Simulation summary

a (100)-oriented tetragonal CaPtGeSi2 surface in No. 107 (8.5 Å film) was studied in GGA-PBEsol, where its electron work function equals 4.3 eV.
Within r²SCAN, tetragonal AgZnAsO4 in No. 82 is found to have a calculated E_g (direct) of 2.018 eV.
a (100)-oriented orthorhombic GeSiC2 surface in No. 40 (13.2 Å film) was studied in r2SCAN+SOC, where its electronic DOS in a window of about ±0.2 eV centered on the Fermi energy equals 0.223 states/eV per atom.
Within r2SCAN+D3(BJ)-ATM, monoclinic HfZr3Pt4Ga2Bi2 in No. 5 is found to have an electron effective mass of 0.79 m_0.
Tungsten on the tantalum site (W_Ta) (7-fold site) in orthorhombic Ta3B4 in No. 71 (1 in 15) was studied in HSE, where its electronic DOS in a window of about ±0.4 eV centered on the Fermi energy equals 0.242 states/eV per atom.
Within HSE, cubic SrSiO3 in No. 221 is found to have a calculated maximum bandgap in the neighbourhood of the Fermi energy of 4.694 eV and a calculated energy gap between occupied and unoccupied states of 4.694 eV.
orthorhombic Ti3MoSi4 in No. 47 was studied in GGA-PBEsol, where its mean atomic volume equals 14 A^3/atom.
Within HSE, hexagonal HfPtGa in No. 190 is found to have an electronic DOS in a window of about ±0.4 eV centered on the Fermi energy of 0.213 states/eV per atom.
Within GGA-PBEsol, a (010)-oriented monoclinic CsRbIn2O2 surface in No. 8 (3.6 Å film) (remark: doubtful: the cells may differ in a second way, such as a distortion that only some of them made, so their differences needn't come from the stated change) is found to have an ionization potential of 3.1 eV.
Within r²SCAN, the (001) surface of InAlSe2 in C2/c (17.2 Å film) is found to have a calculated electronic band gap of 1.0 eV.
SnGeBi2Se5 in Cm was studied in SCAN+rVV10 (remark: doubtful: the gap is so narrow that the bands may be inverted), where its electron effective mass equals 0.14 m_0.
Within BLYP, a film with its surfaces parallel to the (110) planes of NbRhAl2 (about 8 Å thick (on the ordered crystal's own axes), with Ru for the outermost Al) is found to have an electronic DOS in a window of about ±0.2 eV centered on the Fermi energy of 0.852 states/eV per atom.
The (10-10) surface of Ti3Pd4In2 in P-3m1 (7.7 Å film) was studied in PBEsol+SOC (remark: doubtful), where its electron work function equals 4.3 eV.
Within r²SCAN, triclinic Sc5Ru in No. 2 is found to have a calculated electronic band gap of 0.0 eV.
Within r2SCAN+D3(BJ)-ATM, silicon on the bismuth site (Si_Bi) in trigonal Na3Bi in No. 165 (1 in 6) is found to have a net spin magnetic moment per cell of 1 Bohr magnetons.
Neutral chlorine on the selenium site (Cl_Se) in a sheet of ScSeCl (36-atom cell) was studied in GGA-PBEsol, where its calculated maximum bandgap in the neighbourhood of the Fermi energy equals 1.366 eV and its calculated energy gap between occupied and unoccupied states equals 0.000 eV.